Computed values

r²SCAN+rVV10 gives hexagonal WC(10-10) on a cubic PbTiO3(100) substrate a minimum interfacial distance of 2.14 Å and a dipole-induced potential shift at the interface of 0.321 eV.
r²SCAN+rVV10 predicts that orthorhombic Pb3O4(110) on a hexagonal Sc2O2S(0001) substrate has a work of separation of 0.508 J m-2, a minimum interfacial distance of 2.27 Å and a dipole-induced potential shift at the interface of -0.547 eV.
r²SCAN+rVV10 predicts that cubic Pd(111) on a hexagonal BaNiO3(10-10) substrate has a minimum interfacial distance of 2.11 Å and a dipole-induced potential shift at the interface of 2.39 eV.
HSE06 + spin-orbit coupling predicts that a Ge/Si0.25Ge0.75 heterostructure (substrate: Si(001)) has a conduction band offset E_c(Si0.25Ge0.75) − E_c(Ge) of -0.117 eV, a valence band offset E_v(Ge) − E_v(Si0.25Ge0.75) of 0.270 eV, a theoretical energy gap of Ge of 0.455 eV and a theoretical energy gap of Si0.25Ge0.75 of 0.608 eV.